| Formula | System | Method | Remark | Full width at half maximum of the emission band at 300 K for electron capture at charge 0 [eV] |
|---|---|---|---|---|
| h-boron nitride | interstitial carbon atom (C_i) | DD-RSH-CAM | a lower state may be missing; this method missed its lab check on levels | 0.67 |